First-principles data

Q: What does hybrid DFT (HSE06) give for a neutral missing palladium atom in Pd<sub>3</sub>PtSr<sub>2</sub> in R-3m, no. 166 (24-atom cell, from the pure elements) (remark: doubtful: it includes the strain energy of another functional's geometry)?
A: The formation energy is 1.91 eV.

Task: estimate the r²SCAN+rVV10 result for a neutral missing antimony atom (site 2 of 3) in Al<sub>2</sub>AsIn<sub>2</sub>Sb<sub>3</sub> in Pm, no. 6 (32-atom cell, from the pure elements) (remark: doubtful).
Answer: formation energy 2.29 eV

Q: What does DFT-LDA give for a neutral copper interstitial in Ca<sub>2</sub>CuN<sub>2</sub> in I4/mmm, no. 139 (25-atom cell, from the pure elements) (remark: doubtful: it includes the strain energy of another functional's geometry)?
A: The formation energy is 1.07 eV.

Q: What does DFT (PBEsol) give for a neutral cobalt-on-nickel antisite (site 5 of 5) in Co<sub>3</sub>Ni<sub>5</sub> in Pmm2, no. 25 (32-atom cell, Co-rich)?
A: The formation energy is -0.04 eV.

Q: What does DFT (r2SCAN) give for a neutral La vacancy in LaAu6 in C2/c (28-atom cell, Au-rich)?
A: The formation energy is 0.87 eV.

Task: estimate the hybrid DFT (HSE06) result for a neutral missing gold atom in AuCuPt<sub>4</sub> in P4/mmm, no. 123 (24-atom cell, from the pure elements) (remark: doubtful: it includes the strain energy of another functional's geometry).
Answer: formation energy 1.06 eV

Q: What does DFT (PBEsol) give for a neutral missing aluminum atom (6-fold site) in Al<sub>3</sub>Rh<sub>2</sub> in P-3m1, no. 164 (30-atom cell, Al-rich)?
A: The formation energy is 3.08 eV.

Q: What does PET-OMat-S (machine-learned potential) give for a neutral interstitial boron atom in AlV<sub>2</sub> in I4/mmm, no. 139 (27-atom cell, Al-rich)?
A: The formation energy is 0.89 eV.

Task: estimate the DFT (r2SCAN) result for a neutral missing cadmium atom (site 1 of 4) in Cd<sub>7</sub>S<sub>5</sub>Se<sub>2</sub> in I-4m2, no. 119 (28-atom cell, from the pure elements).
Answer: formation energy 4.25 eV

Q: What does r²SCAN+D4 give for a neutral missing sulfur atom in Cd<sub>2</sub>STe<sub>4</sub>Zn<sub>3</sub> in Cm, no. 8 (40-atom cell, from the pure elements)?
A: The formation energy is 2.75 eV.

Task: estimate the PET-OMat-S (machine-learned potential) result for a neutral missing copper atom in AsCuSr in I4<sub>1</sub>md, no. 109 (54-atom cell, from the pure elements).
Answer: formation energy 0.26 eV

Task: estimate the hybrid DFT (HSE06) result for a neutral missing lanthanum atom (17-fold site) in AgLa<sub>2</sub>Mg<sub>4</sub>Rh in Amm2, no. 38 (32-atom cell, from the pure elements) (remark: doubtful: it includes the strain energy of another functional's geometry).
Answer: formation energy 2.86 eV

Task: estimate the DFT-LDA result for a neutral calcium-on-silver antisite (next to 5 Ag, 3 Ca and 4 Zn) in Ag<sub>5</sub>Ca<sub>2</sub>Zn<sub>5</sub> in Pmmm, no. 47 (24-atom cell, from the pure elements) (remark: doubtful: it includes the strain energy of another functional's geometry).
Answer: formation energy 0.34 eV

Task: estimate the DFT (r2SCAN) result for a neutral missing chromium atom in Cr<sub>2</sub>VW in Fm-3m, no. 225 (32-atom cell, from the pure elements).
Answer: formation energy 2.86 eV

Task: estimate the DFT (PBEsol) result for a neutral Zn-on-Y antisite in YZnIn6 in P4/mmm (32-atom cell, from the pure elements).
Answer: formation energy 2.31 eV

Q: What does DFT (r2SCAN) give for a neutral missing potassium atom in HInKSb in R3m, no. 160 (52-atom cell, from the pure elements) (remark: doubtful)?
A: The formation energy is 2.33 eV.

Q: What does r²SCAN-L give for a neutral missing sulfur atom (next to 2 Ti and 1 W) in MoS<sub>8</sub>TiW<sub>2</sub> in Pmm2, no. 25 (24-atom cell, from the pure elements) (remark: doubtful: it includes the strain energy of another functional's geometry)?
A: The formation energy is 2.03 eV.

Task: estimate the hybrid DFT (HSE06) result for a neutral Ru vacancy in RuCoAl in F-43m (24-atom cell, from the pure elements) (remark: doubtful: it includes the strain energy of another functional's geometry).
Answer: formation energy 2.06 eV

Task: estimate the PET-OMat-S (machine-learned potential) result for a neutral missing antimony atom (site 5 of 6) in a sheet of S<sub>4</sub>Sb<sub>6</sub>Se<sub>2</sub>Te<sub>3</sub> (30-atom cell, from the pure elements).
Answer: formation energy 1.35 eV

Q: What does DFT (r2SCAN) give for a neutral missing vanadium atom in O<sub>3</sub>TiV in R32, no. 155 (40-atom cell, from the pure elements)?
A: The formation energy is 2.52 eV.

Task: estimate the DFT (PBEsol) result for a neutral interstitial xenon atom in Cr<sub>2</sub>GeMnSe<sub>6</sub> in R3, no. 146 (30-atom cell, from the pure elements).
Answer: formation energy 4.19 eV

Task: estimate the OFR2 result for a neutral missing strontium atom in CaIr<sub>2</sub>Si<sub>2</sub>Sr in P4mm, no. 99 (24-atom cell, from the pure elements) (remark: doubtful: it includes the strain energy of another functional's geometry).
Answer: formation energy 2.47 eV

Task: estimate the mBEEF result for a neutral C-on-S antisite in LiCNS in Pnma (32-atom cell, from the pure elements) (remark: doubtful: it includes the strain energy of another functional's geometry).
Answer: formation energy 4.22 eV

Task: estimate the PET-OMAD-S (machine-learned potential) result for a neutral Al-on-Pt antisite (next to 6 Al and 2 Cu) in Pt2CuAl3 in P-4m2 (24-atom cell, from the pure elements).
Answer: formation energy 2.23 eV

Q: What does r²SCAN+D3(BJ) give for a neutral Se interstitial in Ti2Sn2SSe7 in P3m1 (36-atom cell, from the pure elements) (remark: doubtful: the cells may differ in a second way, such as a distortion that only some of them made, so their differences needn't come from the stated change)?
A: The formation energy is 1.67 eV.

Task: estimate the optB88-vdW result for a neutral missing tellurium atom (next to 1 Cd and 3 Mg) in Cd<sub>5</sub>MgS<sub>4</sub>Te<sub>2</sub> in P3m1, no. 156 (36-atom cell, from the pure elements) (remark: doubtful: it includes the strain energy of another functional's geometry).
Answer: formation energy 2.34 eV

Task: estimate the DFT (r2SCAN) result for a neutral manganese-on-chromium antisite in Cr<sub>2</sub>MnO<sub>8</sub>Te in Cmmm, no. 65 (24-atom cell, from the pure elements) (remark: not the ground state).
Answer: formation energy 0.79 eV

Q: What does hybrid DFT (HSE06) give for a neutral P interstitial in Mo2P3 in P-6m2 (35-atom cell, P-rich) (remark: doubtful: it includes the strain energy of another functional's geometry)?
A: The formation energy is 4.94 eV.

Q: What does DFT (PBEsol) give for a neutral missing titanium atom (next to 8 Ti and 4 Zn) in CuTi<sub>6</sub>Zn in P4/mmm, no. 123 (32-atom cell, from the pure elements)?
A: The formation energy is 2.22 eV.

Q: What does DFT (PBEsol) give for a neutral interstitial nitrogen atom in CNb<sub>2</sub>S MAX phase (32-atom cell, from the pure elements)?
A: The formation energy is 2.26 eV.

Q: What does PET-MAD-S 1.6 (machine-learned potential) give for a neutral H interstitial in Pb2SSe in Cm (36-atom cell, from the pure elements)?
A: The formation energy is 1.16 eV.

Q: What does hybrid DFT (HSE06) give for a neutral niobium-on-tungsten antisite in C<sub>6</sub>Nb<sub>2</sub>Si<sub>3</sub>W in P3m1, no. 156 (48-atom cell, from the pure elements) (remark: doubtful: it includes the strain energy of another functional's geometry)?
A: The formation energy is -1.39 eV.